[PBEsol + harmonic transition-state theory on rescaled r2SCAN geometries and vibrations] copper [Fm-3m], H(i) migration, tunneling neglected, 1 bar H2, assuming a dilute solution and no compound formation (remark: the same calculation in r2SCAN missed its lab check on activation energies): log10 permeability in atoms/(m·s) at 100 °C = 9.7, log10 permeability in atoms/(m·s) at 400 °C = 14.1, log10 permeability in atoms/(m·s) at 800 °C = 16.1
[ωB97M(2)//PBE0-D3(BJ)] the gas-phase reaction SiH2(NMe2)2 + NH3 → SiH(NH2)(NMe2)2 + H2 (remark: not checked against measurements; the barrier from the reactants' complex may be much higher): one-step activation enthalpy at 298 K relative to the separated reactants = 146.3 kJ mol⁻¹
[PBEsol ΔSCF on r2SCAN+rVV10 geometries] pristine ruthenium (0001) substrate, Cl atom (bonded to 3 Ru of the surface) of the adsorbed product of the step TaCl5 → TaCl4* + Cl*, θ = 0.99 nm⁻² (remark: not checked against measurements; the product may have lower forms): ΔEB(Cl 2p3/2) vs. the mean for inequivalent Ta-bound Cl in TaCl5(g) after adding the work function Φ of the adsorbate-free surface = -1.82 eV
[optB88-vdW//r2SCAN+rVV10] amorphous Si3N4 with 4.3 NH2 and 4.3 NH per nm², tetrakis(dimethylamido)hafnium adsorbed on a full inhibitor layer of hexafluoroacetylacetone (enol) (bound by Hhfac + NH2* → C5HO2F6* + NH3; 1.7 per nm²), less one molecule per cell,, 1.16 nm² cell (remark: not checked against measurements; one patch of a glass that a learned potential made; the slab has a lower form): adsorption energy of the intact molecule, negative when bound = -1.32 eV
[TASK] vacant O site near the boundary between non-crystalline HfO2 and non-crystalline InGaZnO4, layer: amorphous HfO2, distance from interface 1: 1.8 Å, bonded atoms: 3 Hf (remark: one site in one model; shallow levels aren't counted; a lower structure may be missing): only stable charge state within the gap of amorphous InGaZnO4 = 2 e
[r2SCAN+rVV10] organosilicate glass (SiCOH) with two methyl groups to three Si (modelled as Si27C18O45H54), reaction Si-O + H2O → Si-OH + H-O of one molecule with one Si-O bond, at one 1.61 Å bond picked for a low transition state, with the attacked Si bonded to 4 O, and the leaving O to 2 Si at an angle of 133° to the bond (remark: not checked against measurements; the glass is a bond-switching model): ΔE(free molecule + empty glass → pre-reaction complex) = -0.25 eV
[RPBE at r2SCAN's lattice] InGaZnO4 [P2/m], vacancy of In next to interstitial H, Ga and Zn ordered in rows, charge -2, Cs symmetry, local vibrational mode: the 2nd highest of 3, a bend or wag of H across its bond to O: ν_harm = 832 1/cm
[r2SCAN with a full core hole] a-In–Ga–Zn–O with cation ratio In:Ga:Zn = 3:1:1, O atom (neighbours Ga at 1.87 Å (which has 4 O), Ga at 1.91 Å (4 O), In at 2.22 Å (6 O), In at 2.46 Å (6 O); 2.22 Å from the defect) at an O vacancy (charge +2; the missing O was bonded to 1 In and 2 Ga; nearest metals Ga at 2.0 Å, In at 2.1 Å, Ga at 2.3 Å, Zn at 2.7 Å and In at 3.4 Å), broadening of 1 eV, energy axis shifted so the ZnO peak matches experiment (remark: not checked against measurements; a learned potential made the glass): absolute height of the 1st of 2 peaks in the oxygen K-edge absorption spectrum = 1.43 Mb, cross section at the 2nd of 2 maxima in the O K-edge NEXAFS = 0.93 Mb
[HSE06] tetragonal zirconia, Cr(i), chemical potentials referenced to the elemental phases (remark: a lower state may be missing; an unsure finite-size correction; a hybrid suits this metal reservoir poorly; not checked against measurements): E_f(q = +5, EF = E_VBM) = -11.50 eV
[transition-state theory on r2SCAN+rVV10] clean (110) surface of tungsten, reaction Mo(CO)6 → Mo(CO)5* + CO* at a full inhibitor layer of N,N-dimethylaniline (bound by PhNMe2 → C8H10N* + ½ H2; 2.0 per nm²), less one molecule per cell,, A = 1.48 nm², P = 10 Pa (remark: not checked against measurements; from a constrained structure, not a true saddle; other bonds change too; the product can fall back, so it assumes a further step that takes 1 s; with estimated vibrations): log10(net TOF / s⁻¹) at 150 °C, without competing reactions = 2.1, log10(net TOF / s⁻¹) at 250 °C, without competing reactions = 1.7, log10(net TOF / s⁻¹) at 350 °C, without competing reactions = 1.5
[r2SCAN+rVV10] low-cristobalite SiO2(101) carrying 4.9 single silanol (≡Si–OH) sites per nm², etch step (*O)3Si(CF3) + H2O(g) → (*O)3Si(OH) + CHF3(g) (H2O replacing CF3), cell area 1.63 nm²: Si-O distance at the transition state (a bond that the reaction forms) = 1.74 Å, C-H distance at the transition state (a bond that the reaction forms) = 1.76 Å, scissile O–H bond length in the transition structure = 1.02 Å, scissile Si–C bond length in the transition structure = 2.58 Å, lower limit of the transition-state imaginary vibrational frequency = 577 1/cm
[HSE06 at r2SCAN's lattice] monoclinic hafnium oxide, Si(Hf)-Ca(Hf) associate, charge -2, C1 symmetry, local vibrational mode: the highest of 2, mainly a stretch of O-Si (remark: its lab check passed, but had no case like this; the structure may be metastable in r2SCAN): ν_harm = 990 1/cm
[r2SCAN+rVV10] pseudomorphic Pt overlayer on Ag(100): biaxial coherency strain relative to the film's own unstrained face-centered cubic (100) plane (positive in tension) = 3.9 %
[HSE06] vacant O site near the boundary between non-crystalline HfO2 and non-crystalline InGa3Zn2O8, 1.4 Å into the amorphous InGa3Zn2O8 from interface 1, total charge +2, reaction: H in the O vacancy + H on a nearby anion → the vacancy + H2 (remark: one path at one site in one model; not checked against measurements): forward barrier height = 0.77 eV, activation energy for the reverse reaction, Ea,r = 0.67 eV, energy difference between final and initial states, E_f − Ei = 0.10 eV
[LAK + defect scattering theory] Rh2Si [Pnma], off-center substitutional N at the Rh site, Wyckoff 4c site of Rh, shortest interatomic distance 2.39 Å (to Si) (remark: not checked against measurements): direction-averaged residual resistivity per atomic percent in the dilute limit = 61.3 μΩ cm per at.%
[optB88-vdW//r2SCAN+rVV10] clean (0001) surface of cobalt, full inhibitor layer of (dimethylamino)trimethylsilane (bound by SiMe3(NMe2) → SiC5H14N* + ½ H2), in-plane cell area 1.47 nm², areal density of 2.0 molecules/nm² (remark: r2SCAN+rVV10 missed its lab check on layers' densities and losses): mean reaction energy per molecule = -0.55 eV, reaction energy for returning the most weakly bound molecule to the layer = -0.51 eV